Calculations on CuCrSi2Te6 in R3, No. 146 with rVV10 yield a net moment of 0.25 μB per atom.
Calculations on MoWTi2S2Se6 in Pmm2, No. 25 (+2% (010) biaxial strain) with rVV10 yield a volume of 21.8 Å³ per atom.
Calculations on Sn3Ge3S2Se2Te2 in Cm, No. 8 with optB86b-vdW yield a volume of 26.0 Å³ per atom.
With r²SCAN, we obtain for InNbO4 in C2/m a shear modulus (Hill average) of 46.36 GPa, a Young's modulus (Hill average) of 127.2 GPa, a highest zone-centre vibration of the computed cell of 900.3 cm⁻¹, a Poisson's ratio (Hill average) of 0.372, a longitudinal speed of sound in a polycrystal of 6.584 km/s and a transverse speed of sound in a polycrystal of 2.971 km/s.
With rVV10, we obtain for Zr2SSeTe2 in Pm, No. 6 an energy of formation of -1.17 eV per atom.
With MS2, we obtain for Ga2BP3 in P3m1 (-0.75% biaxial strain in the (0001) plane) a volume of 17.4 Å³ per atom.
Calculations on Bi2Sb2SeTe5 in C2/m, No. 12 with LDA yield a highest zone-centre vibration of the computed cell of 161.1 cm⁻¹.
Calculations on InAgFr2Cl6 in Fm-3m, No. 225 with PBEsol (remark: doubtful) yield a static permittivity of 9.6.
Calculations on AuAg3Fr4S4 in C2/m, No. 12 with PBEsol yield a calculated band gap of 1.57 eV.
With r²SCAN, we obtain for Y4In3GaSe2 in Pm (+0.8% uniaxial strain along [010]) a lattice constant a of 7.516 Å, a lattice constant b of 4.374 Å, a lattice constant c of 8.047 Å, a density of 6.122 g/cm³, a mean distance to the nearest neighbour of 2.833 Å and a shortest distance from In to its first shell of neighbours of 2.607 Å.
With HISS, we obtain for SnCoLi2O4 in P2/m, No. 10 a largest spin moment on one atom of 2.705 μB.
Calculations on Al6P2AsSb3 in P3m1 with r2SCAN+D3(BJ) yield a hole mass (harmonic mean over directions) of 0.298 m_e.
With PBEsol, we obtain for MoLi3O3F3 in R3, No. 146 (+2% (0001) biaxial strain) (remark: without LO-TO splitting) a top optical phonon of 908 cm⁻¹.
Calculations on MgAl2O4 spinel in Fd-3m (-1% biaxial strain in the (110) plane) with rMGGAC yield a calculated smallest direct gap of 6.627 eV.
Calculations on SnIn2CaO6 in R3, No. 146 (+0.75% (10-10) biaxial strain) with r²SCAN yield a lattice constant c of 14.85 Å, a density of 6.129 g/cm³, a mean distance to the nearest neighbour of 2.114 Å, a shortest distance from In to its first shell of neighbours of 2.111 Å, a longest distance from In to its first shell of neighbours of 2.296 Å and a strain normal to the (10-10) plane of -0.667 %.
With HSE06, we obtain for Cs2MgPbCl6 in Fm-3m a calculated band gap of 4.78 eV.
Calculations on In2SiGeO6 in P31m with HLE16 yield a hole mass (harmonic mean over directions) of 1.183 m_e.
With PET-MAD-S 1.6 (machine-learned potential), we obtain for Al5In2As5P2 in R3m, No. 160 a shear modulus (Hill average) of 36.12 GPa, a Young's modulus (Hill average) of 91.87 GPa, an elastic constant C11 of 121.1 GPa, an elastic constant C12 of 43.16 GPa, an elastic constant C13 of 34.99 GPa and an elastic constant C33 of 135.0 GPa.
With HSE12s, we obtain for titanium aluminide in Pnma, No. 62 a volume of 15.9 Å³ per atom.
With PBEsol, we obtain for SrPb2Bi in P4/mmm (-1.6% biaxial strain in the (110) plane) a lattice constant a of 4.891 Å, a lattice constant c of 5.025 Å, a density of 9.826 g/cm³, a mean distance to the nearest neighbour of 3.405 Å, a shortest distance from Sr to its first shell of neighbours of 3.405 Å and a longest distance from Sr to its first shell of neighbours of 3.511 Å.
Calculations on Ir5Cr in Cmmm, No. 65 with HSE06 yield a calculated band gap of 0.00 eV.
Calculations on Al4Ga2N5P in P3m1, No. 156 with r2SCAN+rVV10 yield an energy of formation of -1.04 eV per atom.
Calculations on CdZn4S5 in I-4m2, No. 119 with PET-OMAD-S (machine-learned potential) yield a shear modulus (Hill average) of 29.21 GPa, a Young's modulus (Hill average) of 77.23 GPa, an elastic constant C11 of 119.3 GPa, an elastic constant C12 of 35.67 GPa, an elastic constant C13 of 60.54 GPa and an elastic constant C33 of 98.37 GPa.
Calculations on La2AuCu in Fm-3m with LDA yield a density of states within about 0.2 eV of the Fermi level of 0.962 states/eV per atom and a mean Fermi velocity of 3.596 10⁵ m/s.
With PBEsol, we obtain for HfZrSi2As2 in P4mm a volume of 17.4 Å³ per atom.
With HSE06, we obtain for Ba2FrF5 in I4/mmm, No. 139 (remark: without LO-TO splitting) a top optical phonon of 321 cm⁻¹.
With r²SCAN, we obtain for ZnPdYGe2 in I-4m2, No. 119 a resistivity from phonons at 300 K (in the basal plane) of 18.53 μΩ cm, a resistivity from phonons at 300 K (along c) of 23.15 μΩ cm, an electron-phonon coupling constant λ of 0.312 and an electrons' mean free path at 300 K of 11.63 nm.
Calculations on Ga2CaSiN4 in I-42m, No. 121 (under 6 GPa) with r²SCAN yield a lowest optical phonon at the zone centre (negative if imaginary) of 203.3 cm⁻¹, a mean electronic relative permittivity of 5.336 and a long-wavelength refractive index (mean over directions) of 2.310.
With PBEsol, we obtain for GaNbY in P4/nmm, No. 129 a volume of 21.1 Å³ per atom.
Calculations on SrBaS2O8 in R-3, No. 148 with r2SCAN+D3(BJ) yield a static permittivity of 8.2.
Calculations on AlPtCaSr in R3m, No. 160 with r²SCAN yield an energy of formation of -0.72 eV per atom.
Calculations on WLuF6 in Fm-3m, No. 225 with HSE06 yield a density of states within about 0.2 eV of the Fermi level of 1.588 states/eV per atom.